First-principles data

crystal; symmetry; functional; result
tetragonal Au1 C1 Cu1 Sc2; P4/mmm, tetragonal; r2SCAN; "average Sc Bader charge 1.68 e; average Cu Bader charge 0.10 e; average Au Bader charge -1.68 e; average C Bader charge -1.78 e"
monoclinic In3 La3 Ru2; C2/m, monoclinic; r2SCAN; interband ε2 averaged over 800–2500 nm 38
rhombohedral Ga5 N1 Sr6; R-3c, rhombohedral; r2SCAN; ρλ along the worst axis 46.6 ×10⁻¹⁶ Ω m²
rhombohedral Au12 Cu6 Mn1; R-3, rhombohedral; r2SCAN; magnetic moment 0.00 μ_B/atom
monoclinic Ir1 Ni1 O6 Zn2; P2_1/c, monoclinic; r²SCAN+U; energy offset ΔE to the next same-spin valence band 0.02 eV
AgAu(CN)4; P2/c; r2SCAN; VB1–VB2 splitting 0.00 eV
CsAlBP2O8(OH); P21/c; HSE06; "calculated minimum direct band gap 7.20 eV; calculated Eg (with SOC) 7.20 eV"
Ag2MgTiSe4; I-4; HSE06; calculated VBM–CBM gap 2.03 eV